formula; symmetry; functional; effective hole mass parallel to b [m₀]; m_h* (∥ c) [m₀]; a-axis hole effective mass [m₀]
Ag1 As1 S1; Pnma; r2SCAN; 0.11; 0.77; 1.1